[PBEsol on HSE06 geometries] HfZrO4 [Pc], Ga on Hf's site next to La on Hf's site, polar orthorhombic phase, Hf and Zr in alternate (001) planes, charge -1, spin 1/2, about C1 symmetry, nucleus: Zr with 7 O at 2.05 to 2.24 Å, 2.24 Å from the atom with the most spin (remark: this charge is never the stable one; the isotropic part is numerically unsure by about 3 MHz; the isotropic part lacks core polarization): a_iso(⁹¹Zr) = 10.2 MHz
[PBEsol on HSE06 geometries] monoclinic ZrO2 [P21/c], C on O's site next to Hf on Zr's site, charge +1, spin 1/2, on the O site with 3 Zr at a mean 2.09 Å, about C1 symmetry, nucleus: Zr with 7 O at 2.07 to 2.25 Å, 3.06 Å from the atom with the most spin (remark: the isotropic part is numerically unsure by about 3 MHz; the isotropic part lacks core polarization): a_iso(⁹¹Zr) = -7.20 MHz